Computed values

[r²SCAN] interstitial O in amorphous In-Ga-Zn oxide (In:Ga:Zn = 1:3:6), charge -1, with O bonded to Ga at 1.88 Å, Zn at 2.00 Å, Zn at 2.00 Å (remark: a learned potential made the glass; a lower form of another sort isn't counted): net charge on that O (Bader partitioning) = -1.08 e
[scalar-relativistic LDA] free pair of neutral neon and sulfur atoms, lowest electronic state found, relative to the separate atoms (remark: not checked against measurements): energy relative to the separated atoms at R = 1.4 Å = 5.261 eV, energy relative to the separated atoms at R = 1.5 Å = 3.606 eV, energy relative to the separated atoms at R = 1.6 Å = 2.578 eV, energy relative to the separated atoms at R = 1.8 Å = 1.587 eV, energy relative to the separated atoms at R = 2 Å = 0.834 eV, energy relative to the separated atoms at R = 2.2 Å = 0.318 eV
[PBEsol] anatase TiO2 co-doped with 2 Sc and 1 Mo on Ti sites per 16 formula units, lowest arrangement found, stress-free, space group P-4m2 (remark: not checked against measurements): ω_min of the optical phonons at Γ (48-atom cell, nonanalytic term excluded) = 28 1/cm, frequency of the hardest optical Γ mode in the 48-atom cell with no LO-TO correction = 850 1/cm
[PBE0-D3(BJ)//ωB97X-D3(BJ)] gas-phase dissociative electron attachment e⁻ + MoO2Cl2(OMe2) → MoOCl2(OMe2) + O⁻ (remark: not checked against measurements): thermodynamic threshold energy at 0 K = 4.09 eV
[optB88-vdW//rev-vdW-DF2] an adlayer of SiH3 on Rh(211), 1.07 nm² cell (remark: at best metastable in rev-vdW-DF2): adlayer formation energy per adsorbate at 0.9/nm², with gaseous SiH4 and H2 as reference states = -2.31 eV
[optB88-vdW//rev-vdW-DF2] CoSi2 (331) surface (Fm-3m), outer planes as cut: Si/Co/Si/Si at depths of 0.0/0.3/0.6/1.2 Å (remark: not checked against measurements): vacuum work function = 5.07 eV; vs expt.: CoSi2 (Fm-3m): work function 4.62 eV (polycrystal)
[PBEsol] Co solute at the hcp Ru Σ7 (0001) twist grain boundary, one solute atom per 1.33 nm² (remark: the same calculation in r2SCAN missed its lab check): segregation energy at the most stable site, relative to a substitutional site in bulk Ru (negative = favorable segregation) = -0.19 eV
[CCSD(T)//PBE0-D3(BJ)] gas-phase reaction BMe3(OMe2) → BMe3 + Me2O: bond dissociation enthalpy at 298 K = 26.1 kJ/mol
[r²SCAN] Σ3 (111) symmetric tilt boundary with [1-10] tilt axis in face-centered cubic aluminum: r_min(Al–Al) = 2.82 Å
[ωB97M-V/SMD//B3LYP-D4 with no outer waters] aqueous conversion of [Ce(OH)(H2O)7]³⁺ (dodecahedral, singlet) to [Ce(OH)(H2O)8]³⁺ (tricapped trigonal prismatic, singlet), balanced by liquid water (remark: not checked against measurements): ΔG°(25 °C) = 13.7 kJ/mol
[r²SCAN] Al3Zr (I4/mmm), W(Al), the 4e Al site, D023 structure (remark: not checked against measurements): formation energy relative to the most stable W site in the extreme Al-rich limit, where a native defect has zero formation energy = 2.58 eV, formation energy relative to the most stable W site in the extreme Zr-rich limit, where a native defect has zero formation energy = 0.00 eV, formation energy relative to the most stable W site, at the midpoint of the chemical potential range = 0.71 eV
[RPBE-D3//r²SCAN+rVV10] Al(CH3)3 adsorbed on the bare GaN(10-10) surface, coverage 1.01 per nm², intact (remark: not checked against measurements; partly dissociated, with a bond stretched by over 18%; counts from the monomer, though the vapour can be largely dimers; at best metastable, as a reacted form is lower in r2SCAN+rVV10): adsorption energy (negative if bound) = -2.10 eV